Crystal & Space group & Case & Functional & Remark & Surface energy [J/m²] & measured \\
\hline
tetragonal silver gallium disulfide(110) slab & - & film 8.0 angstroms in thickness & PBE+D3(BJ) & doubtful: it includes the strain energy of another functional's geometry & 0.6 & - \\
NbTiN2 & P-3m1 & (10-10) surface, 7.6 Å film & GGA-PBEsol & - & 2.1 & - \\
zinc-blende magnesium monoxide(110) slab & - & film 16.3 angstroms in thickness & r²SCAN & - & 1.5 & MgO (Fm-3m): mean surface energy 1 J/m² (298 K, in vacuum or inert gas) \\
Ag (metallic silver) & - & (001) surface, film 6.1 angstroms in thickness & EAM (force field) & - & 1.0 & Ag (Fm-3m): mean surface energy 1.14 J/m² \\
NaCuO2 (sodium cuprate(III)) & C2/m, no. 12 & (010) surface, film 4.2 angstroms in thickness & r²SCAN & - & 2.5 & - \\
AlZn2Mn3(110) slab & P4/mmm, no. 123 & film 7.8 angstroms in thickness & AM05 & doubtful: it includes the strain energy of another functional's geometry & 2.3 & - \\
CuCo(11-20) slab & P-6m2, no. 187 & film 4.9 angstroms in thickness & SevenNet-l3i5 (machine-learned potential) & - & 1.9 & - \\
Hg2SeTe & P3m1 & (11-20) surface, 6.7 Å film & r2SCAN+SOC & doubtful: it includes the strain energy of another functional's geometry & 0.1 & - \\
Ca2NI & R-3m & (11-20) surface, 3.8 Å film & RPBE & doubtful: it includes the strain energy of another functional's geometry & 0.2 & - \\
ZnMg4O5(001) slab & Immm, no. 71 & film 7.4 angstroms in thickness & LDA & - & 2.6 & - \\
PdPb2 & I4/mcm & (101) surface, 6.7 Å film & PET-OMAD-S (machine-learned potential) & - & 0.6 & - \\
AlGa4As5(010) slab & Cm, no. 8 & film 6.0 angstroms in thickness & GGA-PBEsol & doubtful: it includes the strain energy of another functional's geometry & 0.8 & - \\
SrSi2 (strontium disilicide) & I41/amd, no. 141 & (110) surface, film 4.6 angstroms in thickness & LDA & - & 0.8 & - \\
tetragonal tin monophosphide(110) slab & - & film 5.4 angstroms in thickness & WC & doubtful: it includes the strain energy of another functional's geometry & 0.5 & - \\
Sn2SeTe(11-20) slab & R-3m, no. 166 & film 4.3 angstroms in thickness & GGA-PBEsol & - & 0.3 & - \\
AgAs2(001) slab & Pnnm, no. 58 & film 4.5 angstroms in thickness & GGA-PBE & - & 0.6 & - \\
tetragonal magnesium difluoride(110) slab & - & film 16.4 angstroms in thickness & GGA-PBEsol & - & 0.7 & - \\
wurtzite gallium monoarsenide(11-20) slab & P63mc, no. 186 & film 6.0 angstroms in thickness & bond-order (force field) & - & 1.1 & GaAs (zinc-blende, F-43m): surface energy 0.86 J/m² ((110) face) \\
monoclinic copper germanium sulphide(010) slab & - & film 16.7 angstroms in thickness & GGA-PBEsol & - & 0.5 & - \\
BaSeS & Cc & (010) surface, 7.4 Å film & PBE+D3 & doubtful: it includes the strain energy of another functional's geometry & 0.7 & - \\
Ni2PtFe(110) slab & Imma, no. 74 & film 6.3 angstroms in thickness & EAM (force field) & - & 2.2 & - \\
cubic indium mononitride(110) slab & - & film 14.1 angstroms in thickness & GGA-PBEsol & - & 1.5 & - \\
SnGe & Fmmm & (100) surface, 11.0 Å film & GGA-PBE & - & 0.4 & - \\
AlN (aluminium nitride) & Fm-3m, no. 225 & (001) surface, film 10.1 angstroms in thickness & LDA & doubtful: it includes the strain energy of another functional's geometry & 1.7 & - \\